DFT results

* the reaction Ru(C6H6)(tmm)* → Ru(CH2C(CH)CH2)(C6H6)* + H* on Ru(0001), tmm: trimethylenemethane: rev-vdW-DF2 d_TS(C-H), breaking bond 1.51 Å, imaginary frequency of the transition state (magnitude, rigid slab) 796 cm-1, transition-state net Bader charge of the adsorbate -0.12 e, zero-point vibrational energy correction to the forward reaction barrier -0.16 eV